DFT results

[rev-vdW-DF2] amorphous SiO2 with a surface OH density of 4.1 nm⁻², band of the symmetric Si-Cl stretch of Cl bonded to Si (one mode per cell) at the reacting site after the step O-H* + SiCl4 → O-SiCl3* + HCl, cell covering 1.5 square nanometres (remark: one small patch, and a learned potential made the glass; the product may have lower forms): average length of the stretching bonds = 2.044 Å
[rev-vdW-DF2] hydroxylated monoclinic HfO2(-111), with 2.3 terminal OH and 2.3 bridging OH per nm², band of the Si-Cl stretch of Cl bonded to Si (mixed with the skeletal bend at Si bonded to three Cl and two O; one mode per cell) at the reacting site after the step O-H* + SiCl4 → O-SiCl3* + HCl, 1.3 nm² cell (remark: the product may have lower forms): average length of the stretching bonds = 2.128 Å
[r2SCAN+rVV10] Ru(0001) with no preadsorbed species, band of the Zn-C stretch of CH2 bonded to C and Zn (one mode per cell) at the reacting site before the step ZnEt* → Zn* + Et* (earlier: ZnEt2 dissociates at its bond to Et), cell covering 1.0 square nanometres: average length of the stretching bonds = 1.961 Å, bond-projected interatomic force constant in Cartesian coordinates = 9.2 eV/Å²
[DFT (PBEsol)] clean adatom-bearing Si(111)-2×2, band of the Si-Si stretch of SiH bonded to two Cl and Si (mixed with the symmetric Si-Cl stretch of Cl bonded to Si; motion of the slab's own bonds; one mode per cell) at the reacting site after the step SiH2Cl2(g) → SiHCl2* + H* (at an adatom and the nearest rest atom (bare Si and bare Si)), cell covering 1.5 square nanometres (remark: the product may have lower forms): average length of the stretching bonds = 2.350 Å